Computed values

BaLaCuSe3 (space group Cmcm, orthorhombic) | PET-MAD-S 1.6 (machine-learned potential) | lowest zone-center optical phonon frequency (negative if imaginary) 43.85 cm^-1
rock-salt CaO (space group Fm-3m) | r²SCAN+D4 | maximum zone-centre vibrational frequency of the computational cell 399.9 cm^-1
InGaB2N4 (space group I-42m), at 3 GPa | PET-OMAD-S (machine-learned potential) | mean atomic volume 9.0 Å³/atom
MgAgCl3 (space group P-31m, trigonal), biaxially strained by +1.2% in the (11-20) plane | HSE | calculated E_g 4.58 eV
Mn6GaSn2Si3 (space group Cmmm, orthorhombic) | MACE-MPA-0 (machine-learned potential) | polycrystalline shear modulus in the Voigt-Reuss-Hill approximation 34.08 GPa | modulus of elasticity (Hill average) 89.96 GPa | maximum zone-centre vibrational frequency of the computational cell 273.6 cm^-1 | VRH Poisson's ratio 0.320 | speed of sound (longitudinal, polycrystalline) 4.237 km s⁻¹ | v_t (polycrystal) 2.181 km s⁻¹
RbKAuAs (space group Amm2, orthorhombic) | DD-PBE0 | calculated E_g 1.74 eV
TaRhCo (space group P63/mmc, hexagonal) | MACE-MPA-0 (machine-learned potential) | mean atomic volume 13.9 Å³/atom
ScZrP (space group P4/nmm, tetragonal), keeping the ScTiP lattice | r²SCAN | ρ_ab (phonon-limited, 300 K) 30.90 μΩ·cm | c-axis resistivity due to electron-phonon scattering at 300 K 61.90 μΩ·cm | e-ph coupling constant 0.477 | electron mean free path λ (300 K) 3.939 nm
YRhH6 (space group R-3m, rhombohedral) | r²SCAN | CBM effective mass 0.54 m_e
Zr5TiO6 (space group P-6, hexagonal) | MACE-MPA-0 (machine-learned potential) | mean atomic volume 12.6 Å³/atom
MgSnO3 (space group P21/m, monoclinic), uniaxial strain ∥ [010]: -2.4% | r²SCAN (remark: without LO-TO splitting) | highest phonon wavenumber at q = 0 (without LO–TO splitting) 729 cm^-1
Hf2PbGeO8 (space group Cmmm, orthorhombic) | r²SCAN | mean atomic volume 12.0 Å³/atom